DFT results

Si(110), with one H on each top Si atom, etch step (*Si)(*SiH)2SiF + HF(g) + H2O(g) → (*SiH)2SiF2 + *SiH + H2O(g) (HF breaking the Si-Si back bond, with H2O as the proton's relay), 1.25 nm² cell | HSE06-D3(BJ)//r2SCAN+rVV10 (remark: its k-points omit Γ, so the gap may be too wide; the saddle covers only part of the step) | theoretical band gap of the thin slab at the transition state, including surface states 2.32 eV
α-quartz SiO2(0001) with 9.7 geminal silanols per nm², etch step (*O)2SiF2 + HBr(g) → (*O)SiBrF2 + *OH (HBr breaking the Si-O back bond), 1.44 nm² cell | HSE06-D3(BJ)//r2SCAN+rVV10 | theoretical band gap of the thin slab before the reaction step, including surface states 7.41 eV | E_HOMO − E_vac of the slab before reaction -9.11 eV | E_LUMO − E_vac of the slab before reaction -1.70 eV | theoretical band gap of the thin slab at the transition state, including surface states 6.49 eV | theoretical gap between the highest occupied and lowest unoccupied levels of the thin slab with adsorbed products, including surface states 7.05 eV